1. rhombohedral BaHgF₂Cl₂ (#166): HSE06@PBE calculated lowest direct band-gap energy E_dir 4.569 eV
2. Hf3TiO8 (P-4m2): optB88-vdW calculated lowest direct band-gap energy E_dir 2.313 eV